First-principles data

Znᵢ in cubic ordered AlSb₀.₁₂₅As₀.₈₇₅ (F4̄3m) (alloy with an ordered atomic arrangement) was studied in HSE06, where its nearest-neighbour Zn–As distance, charge state +2 equals 2.50 Å, its nearest-neighbour Zn–Al distance, charge state +1 equals 2.61 Å and its nearest-neighbour Zn–Al distance, charge state 0 equals 2.58 Å.